With r²SCAN, we obtain for Ac2 C1 Fe2 Si2 (#12) a computed energy gap including spin-orbit interaction of 0.00 eV.
Calculations on Ag3 Ti2 (#129) with r²SCAN yield a reflectivity for light of wavelength 450 nm of 45 %, a reflectivity for light of wavelength 550 nm of 52 %, a reflectivity for light of wavelength 633 nm of 58 % and a reflectivity for light of wavelength 650 nm of 58 %.
Calculations on Cl8 Cs1 Cu1 Mn2 (#147) with r2SCAN+U+rVV10 yield a net magnetization of 0.67 μ_B/atom.
Calculations on O8 Sr2 Zr3 (#12) with HSE06 yield a computed electronic band gap of 5.51 eV.